Calculated properties

compound; symmetry; case; theory; remark; result
ZrHfO4; Pc, No. 7; Al(Zr)-H(i), total magnetic moment 1 μB for q = -1 and 0 μB for q = -2, metastable configuration at q = -1; DFT-r2SCAN; "one charge is never the lowest (negative U); such energies were too low in their lab check"; "classical (Franck-Condon) emission energy for radiative electron capture at charge -1 0.42 eV; vertical optical ionization energy, electron to the conduction band, initial charge state -2 4.30 eV"
monoclinic ZrO2; P2_1/c, No. 14; As(O), at the O site with 3 Zr neighbors (average distance 2.09 Å), spin moment 0 μB in the +7 charge state and 1 μB in the +6 charge state; HISS; "it has rearranged away from the named sites; one charge is never the lowest (negative U); an unsure charge correction; the host also self-traps holes; such values missed their lab check"; "vertical emission energy for radiative hole capture at charge state +6 0.54 eV; vertical photoionization energy for hole emission from charge state +7 5.24 eV"
baddeleyite-type HfO2; -; W(Hf)-H(i), spin magnetic moments of 1 and 2 μB in charge states 0 and -1, respectively; DFT-r2SCAN; "the host also self-traps holes; such energies were too low in their lab check"; vertical emission energy for radiative hole capture at charge state -1 2.69 eV
zinc-blende GaP; -; V(Ga), spin magnetic moments of 1 and 0 μB in charge states -2 and -3, respectively; DFT-HSE06; such energies were too low in their lab check; "classical (Franck-Condon) emission energy for radiative electron capture at charge -2 0.84 eV; vertical optical ionization energy, electron to the conduction band, initial charge state -3 1.35 eV; vertical emission energy for radiative hole capture at charge state -3 0.91 eV; vertical photoionization energy for hole emission from charge state -2 1.41 eV"
monoclinic Ga2O3; -; Sn(Ga)-V(O), on a 6-coordinated Ga (⟨Ga–O⟩ = 2.00 Å) and a 4-coordinated O (⟨O–Ga⟩ = 2.01 Å), M = 1 μB (q = +2) and 0 μB (q = +1), metastable structure at q = +2, +1; DD-r2SCAN; "one charge is never the lowest (negative U); the pair isn't bound at some charges; such values missed their lab check"; "classical (Franck-Condon) emission energy for radiative electron capture at charge +2 1.01 eV; vertical optical ionization energy, electron to the conduction band, initial charge state +1 3.65 eV"
hexagonal La2O3; P-3m1, No. 164; Ni(La), total magnetic moment 2 μB for q = -1 and 1 μB for q = -2, metastable configuration at q = -1; HISS; "it has rearranged away from the named sites; such values missed their lab check"; "classical (Franck-Condon) emission energy for radiative electron capture at charge -1 0.79 eV; vertical optical ionization energy, electron to the conduction band, initial charge state -2 3.32 eV"
wurtzite GaN; -; P(N)-Sc(Ga), spin magnetic moments of 1 and 0 μB in charge states +1 and 0, respectively; DFT-r2SCAN; "the pair isn't bound at some charges; one charge would lose its carrier to a band; such energies were too low in their lab check"; "classical (Franck-Condon) emission energy for radiative electron capture at charge +1 2.14 eV; vertical photoionization energy for hole emission from charge state +1 0.22 eV"
β-Si3N4; -; O(N)-V(N), 3-fold Si-coordinated N site (mean distance 1.73 Å) and 3-fold Si-coordinated N site (mean distance 1.74 Å), total magnetic moment 0 μB for q = 0 and 1 μB for q = -1, metastable configuration for q = -1; DD-r2SCAN; such values missed their lab check; "classical (Franck-Condon) emission energy for radiative electron capture at charge 0 0.90 eV; vertical optical ionization energy, electron to the conduction band, initial charge state -1 2.94 eV; vertical emission energy for radiative hole capture at charge state -1 4.01 eV; vertical photoionization energy for hole emission from charge state 0 6.05 eV"
wurtzite ZnO; -; Ag(Zn)-V(Zn), spin magnetic moments of 2 and 1 μB in charge states +1 and 0, respectively; HISS; "the spin is unsure; a lower electronic state was found; such values missed their lab check"; "classical (Franck-Condon) emission energy for radiative electron capture at charge +1 1.62 eV; vertical photoionization energy for hole emission from charge state +1 1.84 eV"
zinc-blende InP; F-43m; Tc on In's site, net spin 1 μB at charge +1 and 0 μB at charge 0; DFT-r2SCAN; such energies were too low in their lab check; "classical (Franck-Condon) emission energy for radiative electron capture at charge +1 0.68 eV; vertical optical ionization energy, electron to the conduction band, initial charge state 0 0.86 eV; vertical emission energy for radiative hole capture at charge state 0 0.17 eV; vertical photoionization energy for hole emission from charge state +1 0.35 eV"
diamond cubic Si; Fd-3m; Au on Si's site next to interstitial O, net spin 0 μB at charge +1 and 1 μB at charge 0; DFT-HSE06; such energies were too low in their lab check; "classical (Franck-Condon) emission energy for radiative electron capture at charge +1 0.75 eV; vertical optical ionization energy, electron to the conduction band, initial charge state 0 0.96 eV; vertical emission energy for radiative hole capture at charge state 0 0.18 eV; vertical photoionization energy for hole emission from charge state +1 0.39 eV"
4H-SiC; P63mc; vacancy of C next to interstitial H, on the quasi-cubic site of C, net spin 0 μB at charge +1 and 1 μB at charge 0; DD-r2SCAN; such values missed their lab check; "classical (Franck-Condon) emission energy for radiative electron capture at charge +1 0.99 eV; vertical optical ionization energy, electron to the conduction band, initial charge state 0 1.89 eV; vertical emission energy for radiative hole capture at charge state 0 1.61 eV; vertical photoionization energy for hole emission from charge state +1 2.51 eV"
MgO; Fm-3m; Sn on Mg's site, net spin 1 μB at charge +1 and 0 μB at charge 0; DFT-r2SCAN; "one charge is never the lowest (negative U); such energies were too low in their lab check"; "classical (Franck-Condon) emission energy for radiative electron capture at charge +1 0.79 eV; vertical optical ionization energy, electron to the conduction band, initial charge state 0 3.41 eV; vertical emission energy for radiative hole capture at charge state 0 2.28 eV; vertical photoionization energy for hole emission from charge state +1 4.90 eV"
zinc-blende GaAs; F-43m; Ga on As's site next to a vacancy of As, net spin 1 μB at charge 0 and 0 μB at charge -1, in a metastable form at charge -1; DFT-HSE06; such energies were too low in their lab check; "classical (Franck-Condon) emission energy for radiative electron capture at charge 0 0.54 eV; vertical optical ionization energy, electron to the conduction band, initial charge state -1 0.97 eV; vertical emission energy for radiative hole capture at charge state -1 0.38 eV; vertical photoionization energy for hole emission from charge state 0 0.81 eV"
alpha-Al2O3; R-3c, No. 167; N(O)-V(O), spin magnetic moments of 0 and 1 μB in charge states +1 and 0, respectively; DFT-HSE06; such energies were too low in their lab check; "classical (Franck-Condon) emission energy for radiative electron capture at charge +1 2.50 eV; vertical optical ionization energy, electron to the conduction band, initial charge state 0 5.52 eV; vertical emission energy for radiative hole capture at charge state 0 2.59 eV; vertical photoionization energy for hole emission from charge state +1 5.61 eV"
α-quartz SiO2; P3_221, No. 154; F(O)-Mg(Si), spin magnetic moments of 0 and 1 μB in charge states +1 and 0, respectively; DFT-r2SCAN; "it has rearranged away from the named sites; the spin is unsure; one charge would lose its carrier to a band; such energies were too low in their lab check"; "classical (Franck-Condon) emission energy for radiative electron capture at charge +1 1.26 eV; vertical photoionization energy for hole emission from charge state +1 5.35 eV"
rutile (TiO2); -; Al(Ti), spin magnetic moments of 2 and 1 μB in charge states +1 and 0, respectively; HISS; "depends on the cell's size; such values missed their lab check"; classical (Franck-Condon) emission energy for radiative electron capture at charge +1 1.65 eV
wurtzite AlN; -; P(N), spin magnetic moments of 1 and 0 μB in charge states +1 and 0, respectively; DD-r2SCAN; such values missed their lab check; "classical (Franck-Condon) emission energy for radiative electron capture at charge +1 4.33 eV; vertical optical ionization energy, electron to the conduction band, initial charge state 0 5.99 eV; vertical emission energy for radiative hole capture at charge state 0 0.65 eV; vertical photoionization energy for hole emission from charge state +1 2.32 eV"
ZnGaInO4; P2/m, No. 10; Sn(Ga)-F(i), cation-ordered structure, total magnetic moment 1 μB for q = +1 and 0 μB for q = 0; HISS; such values missed their lab check; "classical (Franck-Condon) emission energy for radiative electron capture at charge +1 0.87 eV; vertical photoionization energy for hole emission from charge state +1 3.17 eV"
zinc-blende SiGe; -; H(i)-O(i), atomically ordered alloy, net magnetization 0 μB/cell (q = +1), 1 μB/cell (q = 0), metastable structure at q = 0; HISS; "one charge is never the lowest (negative U); one charge would lose its carrier to a band; depends on the cell's size; such values missed their lab check"; vertical emission energy for radiative hole capture at charge state 0 1.34 eV
bixbyite In2O3; -; Ga(In)-V(In), 6-fold O-coordinated In site (mean distance 2.19 Å) and 6-fold O-coordinated In site (mean distance 2.19 Å), total magnetic moment 2 μB for q = +1 and 1 μB for q = 0; DD-r2SCAN; "the same atoms are lower as another defect; such values missed their lab check"; "classical (Franck-Condon) emission energy for radiative electron capture at charge +1 0.93 eV; vertical optical ionization energy, electron to the conduction band, initial charge state 0 3.18 eV"